Simulation summary

According to vdW-DF2, CaTc2O8 (space group P-3m1) has a minimum optical phonon frequency ω_min at the Γ point (imaginary modes negative) of 28.03 cm^-1.